Calculated properties

Crystal	Space group	Case	Method	Remark	Density of electronic states g(E) within roughly 0.4 eV on either side of the Fermi level [states/eV per atom]
La₃Ag₅Zn₆	C2/m	neutral vacant La site (Va_La) (18-fold site), 28-atom cell	DFT-LDA	-	0.542
Ba2YMoO6	Fm-3m	Sn substituting for Mo, 1 in 4	vdW-DF2	-	0.312
IrRh	Pmmn	-	HSE06 hybrid DFT	-	0.822
C15 Mg₂Th	-	-	r2SCAN meta-GGA	-	0.914
tetragonal Pt₃Al	P4/mbm	Ca substituting for Pt (Ca_Pt) (site 3 of 3), 1 in 24	HISS	doubtful: a label or description may not fit the structure that was computed	0.340
D022 TaAl3	I4/mmm	Ru substituting for Al (site 1 of 2), 1 in 27	DFT-LDA	-	0.334
WMo₂Al	Fm3̄m	neutral antisite Al on the Mo sublattice (Al_Mo), 32-atom cell	DFT (PBEsol)	-	0.850
Zr₆CoSi₂	P31m	neutral interstitial O (Oᵢ), 27-atom cell	vdW-DF-cx	-	0.930
MAX-phase Ti₂GaN	-	Hg substituting for Ga (Hg_Ga), 1 in 8	DFT-LDA	-	0.444
Ba₂CuO₃	Immm	P substituting for Cu (P_Cu), 20% P	DFT (PBEsol)	doubtful: the average over energy may be far from the value at the Fermi level itself, and can even change the other way	0.134
Ba₂ScSnO₆	Fm3̄m	Bi substituting for Sn (Bi_Sn), 1 in 4	r2SCAN+SOC	-	0.653
Ca₂GaBi₄	I4/mmm	neutral vacant Ca site (Va_Ca), 28-atom cell	r2SCAN meta-GGA	-	0.439
Sr4Cu3Ga	Pmm2	-	r2SCAN+SOC	-	0.645
W2MoN3	P-6m2	C substituting for N (next to 6 W), 1 in 12	AM05	-	0.483
SrRh₂SiGe	I4mm	neutral vacant Rh site (Va_Rh), 25-atom cell	r2SCAN meta-GGA	-	0.333
Ta₂WMo₅N₈	P3m1	P substituting for N (P_N) (site 3 of 8), 4.17% P	r2SCAN+SOC	-	0.366